Calculated properties

r2SCAN+rVV10 predicts that MeOH adsorbed on diamond(111), with one H on each top C atom (molecular adsorption, coverage 1.14 nm⁻²) has a shortest nonbonded O···H distance between adsorbate O and surface H of 2.65 Å, a largest C-O bond length change upon adsorption of 0.001 Å, a largest C-H bond length change upon adsorption of 0.001 Å and a largest O-H bond length change upon adsorption of 0.001 Å.